Relaxed structures from a DFT study of the gas-phase ligand exchange HfI4 + GeH4 → HfHI3 + GeH3I

They can include metastable forms and fragments. Learned potentials proposed many of the starting structures.

The products' complex (1 Ge, 4 H, 1 Hf and 4 I atoms, singlet), relaxed in ωB97X-D3(BJ):
10
pbc="F F F"
Hf 1.065 -1.425 0.139
I 3.172 -1.358 1.808
I 1.892 -3.087 -1.758
I 0.336 1.08 1.586
I -1.197 -2.544 1.007
Ge -1.299 1.774 -0.209
H -0.454 2.341 -1.343
H -2.067 0.51 -0.574
H 0.735 -0.124 -1.113
H -2.184 2.832 0.457
